Calculated properties

Compound	Symmetry	Case	Method	Remark	Result
amorphous indium-zinc oxide (1:5 In:Zn)	-	Zn atom (bonded to 4 O; 2.61 Å from the defect) at an O vacancy holding one H (charge +1; as H on metal; the missing O was bonded to 1 In and 4 Zn; nearest metals Zn at 1.8 Å, Zn at 2.2 Å, In at 2.2 Å, Zn at 2.6 Å and Zn at 2.7 Å)	LAK on r2SCAN geometries	such values missed their lab check; a learned potential made the glass	C_Q (e²qQ/h) of ⁶⁷Zn 31.5 MHz
gas-phase dissociative ionization e⁻ + HfCp2Br2 → HfCpBr2 + Cp⁺ + 2 e⁻	-	-	B2GP-PLYP-D3(BJ)//ωB97X-D3(BJ)	not checked against measurements	thermochemical threshold at 0 K 12.40 eV
α-quartz SiO2(0001) with 9.7 geminal silanols per nm²	-	etch step (*O)2Si(OH)2 + H2O(g) + NH3(g) → (*O)Si(OH)3 + *OH + NH3(g) (H2O breaking the Si-O back bond, with NH3 as the proton's relay), 1.44 nm² cell	r2SCAN+rVV10	-	bond length d_Si–O in the product for the bond formed in the reaction 1.61 angstrom; bond length d_O–H in the product for the bond formed in the reaction 0.98 angstrom
a-SiOC with 9% C and no H, with a single In interstitial	-	charge state +1, averaged over cells	PBEsol on r2SCAN geometries	not checked against measurements; the glass is a bond-switching model; a lower path may be missing	E_m for migration 10 Å away from the lowest-energy site 1.27 eV
a-SiBCN (8 at.% H, Si₂₈B₂₄N₅₄C₈H₁₀ supercell)	-	reaction Si-N + HF → Si-F + H-N of one molecule with one Si-N bond, for one representative 1.78 Å Si–N bond, attacked Si coordinated by 4 N, leaving N by 3 Si, at 111° and 122° to the breaking bond	r2SCAN+rVV10	not checked against measurements; the glass is a bond-switching model; this glass's gap and easiest reactions may be those of defects	energy of the unreacted molecule adjacent to the bond vs. the isolated molecule and guest-free glass -0.52 eV
the gas-phase dissociative electron attachment e⁻ + CHFCl → CHCl⁻ + F	-	-	ωB97M-V//ωB97X-D3(BJ)	not checked against measurements	thermochemical threshold at 0 K 3.63 eV
gaseous tetraethoxysilane (Si(OEt)4)	-	O atom (bonded to C and Si; one of 4 alike), isolated molecular species	HSE06 ΔSCF on r2SCAN+rVV10 geometries	-	vacuum-referenced O 1s core-level binding energy calibrated against one experimental peak 537.54 eV; O 1s CLS relative to O coordinated to 2 H in an isolated H₂O molecule -2.36 eV
SiClI3 adsorbed on Ru/Si-terminated CsCl-type RuSi(110)	-	-	r2SCAN+rVV10//rev-vdW-DF2	the same calculation in rev-vdW-DF2 missed its lab check on binding energies; some starts fell apart, so it may be short-lived	ΔG of adsorption at 200 °C and a pressure of 10 Pa, harmonic adsorbate model 0.04 eV; ΔG of adsorption at 300 °C and a pressure of 10 Pa, harmonic adsorbate model 0.31 eV; ΔG of adsorption at 400 °C and a pressure of 10 Pa, harmonic adsorbate model 0.57 eV
bare (0001) β-Si₃N₄	-	C atom (bonded to H and 2 C, and to Si of the surface; one of 2 alike) of intact adsorbed pyridine, coverage = 0.67/nm2	PBEsol ΔSCF on r2SCAN+rVV10 geometries	not checked against measurements; the surface is metastable, as it has a lower form	core-level C 1s binding-energy shift (relative to C bonded to H and 2 C in gaseous pyridine, 1.39 and 1.39 Å from its heavy neighbours) -1.07 eV
gaseous singlet Co(Si(OSiH3)3)(CH3)Cp(CO)	-	-	ωB97X-D3(BJ)	a species has a lower, rearranged form; a species is a high-lying singlet, not what would really form	dipole moment 2.98 D
protolytic elimination of HF from RhF₆ + HI to form RhF₅I in the gas phase	-	-	PBE0-D3(BJ)//ωB97X-D3(BJ)	the same calculation in ωB97M-V missed its lab check on activation energies	transition-state enthalpy at 298 K (relative to the separated reactants, quartet path, step 2 of 2) -120.5 kJ/mol
a-MoO₃ with 4.1 OH/nm² (Mo native oxide model)	-	reaction O-H* + HfCp2Cl2 → O-Hf(C5H5)Cl2* + CpH (HfCp2Cl2 = dichlorobis(cyclopentadienyl)hafnium), 10 Pa gas pressure, 1.46 nm² cell	transition-state theory on HSE06-D3(BJ)//r2SCAN+rVV10	r2SCAN+rVV10 missed its lab check on sticking probabilities; an upper limit; from a constrained structure, not a true saddle; one patch of a glass that a learned potential made; with estimated vibrations	common logarithm of the forward reaction rate coefficient (per second, from the adsorbed state) at 250 °C 1.2
bare Cu(111)	-	reaction [C2H3O2]* + AlMe2(OiPr) → Me* + [C2H3O2]AlMe(OiPr)* (AlMe2(OiPr) = isopropoxodimethylaluminium) at a full inhibitor layer of acetic acid (bound by AcOH → C2H3O2* + ½ H2; 6.7 per nm²), less one molecule per cell,, 1.48 nm² cell, gas at 10 Pa	transition-state theory on rev-vdW-DF2//r2SCAN+rVV10	not checked against measurements; with estimated vibrations	E_a(from adsorbed state, 250 °C) in the Arrhenius rate law 0.62 eV; common logarithm of the forward reaction rate coefficient (per second, from the adsorbed state) at 250 °C 7.1; log10 of the backward rate constant (s⁻¹) at 250 °C -1.5; log10 of forward reaction events per site per second at 250 °C, disregarding the reverse reaction 1.9
a-SiOₓ (x = 1.5, Si₄₄O₆₆ model)	-	reaction Si-Si + NH3 → Si-NH2 + H-Si of one molecule with one Si-Si bond, at one 2.34 Å bond picked as typical, with the attacked Si bonded to 2 O and 2 Si, and the leaving Si to 4 Si at angles of 96°, 97° and 104° to the bond	r2SCAN on r2SCAN+rVV10 geometries	barely checked against measurements; the glass is a bond-switching model; probably about 0.2 eV too low, to judge by coupled cluster on molecules; the highest of 2 saddles	ΔE‡ (relative to the separated gas molecule and glass) 2.82 eV
GaSb	F-43m	Ti on Ga's site at the antiphase boundary on (110), charge +1	HSE06 on r2SCAN geometries (VASP)	not checked against measurements	segregation energy at the site closest to the fault plane (negative = bound) 0.325 eV; ΔE_seg (most favorable site near the fault, negative = segregation favored) -0.015 eV
elementary step CH₃OH* → CH₃O* + H* on F-covered Mo(110) with 10.7 preadsorbed F atoms per nm²	-	surface cell area 1.12 nm²	r2SCAN+rVV10//rev-vdW-DF2	the same calculation in rev-vdW-DF2 missed its lab check on clean surfaces' barriers; the layer has a lower arrangement that the search missed; the barrier may be too high, as the path starts above the reactants' lowest state; counts from the reactant's rearranged layer; the top may be too high, as its layer is in a higher form than the reactant's; any barrier to entering the layer is left out	saddle-point energy with respect to the gaseous reactant -0.63 eV
a 5-atom Cu cluster on bare MgO(100)	-	unreacted with the surface	r2SCAN+rVV10	this method missed its lab check; the flat form isn't level	energy of the heaped or upright form less the flat-lying form -0.64 eV
otherwise H-covered Si(110)	-	band of the twist of SiH2 bonded to Ge and Si (mixed with the rock of SiH3 bonded to Si; one mode per cell) at the reacting site after the step Si2H6(g) → Si2H5* + H* (at two bonded surface atoms (bare Ge and bare Ge)), 1.3 nm² cell	r2SCAN+rVV10	not checked against measurements; this method's intensities are noisy on Si and Ge, and weak ones by twofold or more; the product may have lower forms	out-of-plane IR intensity per cell 2.1 km/mol
ligand exchange reaction [Ru(NH₃)₅(H₂O)]²⁺ + NH₃ → [Ru(NH₃)₆]²⁺ + H₂O in water	-	-	PBE0-D3(BJ)/SMD//B3LYP-D4 with 12 explicit outer waters	the same calculation in ωB97M-V/SMD missed its lab check; the method's mean absolute error on like measurements is 2.2 log units	log K for binding at 25 °C 6.6
STHs (O-O peroxide defect, q = +2) in a-In-Ga-O (In/Ga = 1/1)	-	on atoms up to a few Å from a valence-band-edge O atom initially bound to In (2.04 Å), In (2.10 Å) and In (2.11 Å)	r²SCAN	a learned potential made the glass; not checked against measurements, and a related check on crystals missed; one site in one model	(+2/0) thermodynamic transition level below the conduction band edge 1.39 eV; (+2/0) thermodynamic transition level above the valence band edge 0.14 eV
amorphous InGaZnO4 of low density (5.53 g/cm³)	-	In atom (with a share of the trapped electrons; neighbours O at 2.07, 2.19 and 2.23 Å; nearest metal In at 2.93 Å; 2.23 Å from the defect) at an O vacancy holding one H (charge -1; as H on metal; the missing O was bonded to 3 In and 1 Ga; nearest metals Ga at 2.0 Å, In at 2.2 Å, In at 2.3 Å, In at 2.7 Å and In at 3.0 Å)	r²SCAN	such values missed their lab check, which had only other elements; a learned potential made the glass; metals trap two of the electrons, and in HSE06 such forms are almost never as stable as charge +1	¹¹⁵In quadrupolar coupling constant C_Q -383 MHz; EFG asymmetry parameter η 0.37
unsupported 4-cation-layer (101) slab cleaved from ferroelectric o-ZrO₂ (Pca21)	-	bulk polarization along c, pristine surfaces	LDA on r2SCAN+rVV10 geometries	not checked against measurements; includes the effect of the field from its faces' net charge	surface excess energy per unit area relative to the parent crystal, averaged over both sides 1.831 J m-2; energy with respect to the bulk monoclinic (P21/c) phase 1099.5 meV per cation
rutile TiO2 with 1 Mg for Ti and 1 O vacancy in 8 formula units	-	lowest arrangement found, (101) film clamped to the lattice of SnO2, space group P1, the ideal rutile cell's axes	PBEsol	not checked against measurements; for one orientation of the dopants; undoped rutile TiO2 comes out much too soft; includes local shifts around the defects	mean polar displacement Δ_Ti along a 0.086 angstrom; avg. Ti polar shift ∥ b 0.011 angstrom; average Ti polar off-centering along c 0.099 angstrom
Ru_W defect 4.6 Å below the W(100) surface	-	-	BEEF-vdW on rescaled rev-vdW-DF2 geometries	the same calculation in rev-vdW-DF2 missed its lab check on pure metals	energy to replace one tungsten atom with ruthenium using the elemental solids as reservoirs 0.57 eV